scandium zirconium nitride (ScZr6N8) in No. 225 / r²SCAN / theoretical band gap 0.00 eV